compound  symmetry  system  method  remark  result
Mo3 Ta1  P4/mmm  -  rSCAN  -  average DOS within approximately ±0.2 eV of the Fermi level 0.484 states/eV per atom; Fermi velocity averaged over the Fermi surface 6.928 10⁵ m/s
Zr2S2SeTe  P3m1  on the lattice of Pt2S2SeTe  DFT-LDA  doubtful: it relaxed to a cell whose proportions differ from the given one's by over 8%  average DOS within approximately ±0.2 eV of the Fermi level 0.320 states/eV per atom
Al3 Ga2 Zr1  P-4m2  -  GGA-PBEsol  -  average DOS within approximately ±0.2 eV of the Fermi level 0.394 states/eV per atom
Ni3 Se4 V1  P-43m  -  optB88-vdW  -  average DOS within approximately ±0.2 eV of the Fermi level 1.300 states/eV per atom
Pd1 Pt1 Rh1 Zr1  Pmmm  -  LDA (VWN)  -  average DOS within approximately ±0.2 eV of the Fermi level 0.768 states/eV per atom; Fermi velocity averaged over the Fermi surface 3.322 10⁵ m/s
Fe1 Mn3 Ni2  P4/mmm  -  GGA-PBEsol  doubtful: it relaxed to a cell whose proportions differ from the given one's by over 8%  average DOS within approximately ±0.2 eV of the Fermi level 0.959 states/eV per atom; spin polarization near the Fermi level 7.36 %; shear modulus (VRH average) 75.03 GPa; E_Hill 198.2 GPa; single-crystal elastic constant C11 226.8 GPa; single-crystal elastic constant C12 175.0 GPa
Bi1 Ga1 In1 N1  Pm  -  HISS  -  average DOS within approximately ±0.2 eV of the Fermi level 0.184 states/eV per atom
CaAlF6  Fm-3m  +1.5% uniaxial strain along [111]  vdW-DF-cx  -  average DOS within approximately ±0.2 eV of the Fermi level 1.417 states/eV per atom; strain-induced change in total energy 0.224 meV per atom; uniaxial stress (+ tensile, − compressive) 0.279 GPa
Cr3 Hf2 Mn1  R-3m  -  AM05  -  average DOS within approximately ±0.2 eV of the Fermi level 0.710 states/eV per atom
Be2 P4 Pb1 Si1  I-4  at the lattice parameters of Be2GeSiP4  GGA-PBEsol  -  average DOS within approximately ±0.2 eV of the Fermi level 0.033 states/eV per atom
Al4N2PSb  Pm  +0.5% uniaxial strain along [001]  GGA-PBEsol  -  average DOS within approximately ±0.2 eV of the Fermi level 0.118 states/eV per atom; strain-induced change in total energy 0.160 meV per atom; uniaxial stress (+ tensile, − compressive) 0.590 GPa
Cu1 Mo4  I4/m  -  r²SCAN  -  average DOS within approximately ±0.2 eV of the Fermi level 0.808 states/eV per atom; orientationally averaged unscreened plasma frequency 4.907 eV; bare in-plane plasma frequency ωp,ab 4.588 eV; ħω_p,c 5.490 eV; directionally averaged resistivity–mean free path product 9.075 10⁻¹⁶ Ω m²; ab-plane ρ × λ 10.20 10⁻¹⁶ Ω m²